{"formula": "bare rutile TiO2(110)", "case": "ordered monolayer of the phosphonic acid C18H39O3P (R-PO(OH)2 → RPO3H* + H*, R = octadecyl, H* on a surface anion), 5.23 molecules per nm², 2 per cell", "xc": "rev-vdW-DF2", "remark": "this kind of calculation missed its lab check; sensitive to the slab's thickness; such tilts were far too large; not every molecule is bonded to the surface; protons moved, so the layer isn't quite the equation's product", "average chain tilt angle with respect to the surface normal [deg]": 25}
{"formula": "gas-phase proton-transfer reaction SnCl4 + H2O2 → Sn(OOH)Cl3 + HCl", "xc": "CCSD(T)//ωB97X-D3(BJ)", "molar reaction enthalpy ΔrH at T = 298 K [kJ mol⁻¹]": 51.6}
{"formula": "amorphous In-Ga-Zn oxide (In:Ga:Zn = 1:1:4)", "case": "O atom (bonded to 1 In and 3 Zn; 3.43 Å from the defect) at interstitial H (charge -1; as a hydroxyl; nearest metals Zn at 2.5 Å, In at 2.6 Å, Zn at 2.9 Å, In at 2.9 Å and Zn at 3.4 Å)", "xc": "HSE06 on r²SCAN geometries", "remark": "such values missed their lab check; a learned potential made the glass; metals trap two of the electrons, and in HSE06 such forms are almost never as stable as charge +1; includes a lasting rearrangement of the glass", "oxygen-17 quadrupolar coupling C_Q [MHz]": -2.45}
{"formula": "gaseous TeH(NEt2)", "case": "name: (diethylamido)hydridotellurium", "xc": "binary-encounter-Bethe (BEB) theory on Hartree-Fock orbitals with an ωB97M-V threshold", "remark": "not checked against measurements", "total ionisation cross section σ_ion for 70 eV electrons [Å²]": 18.2, "total ionisation cross section σ_ion for 100 eV electrons [Å²]": 17.4, "total ionisation cross section σ_ion for 200 eV electrons [Å²]": 13.5, "total ionisation cross section σ_ion for 500 eV electrons [Å²]": 7.75, "total ionisation cross section σ_ion for 1000 eV electrons [Å²]": 4.66}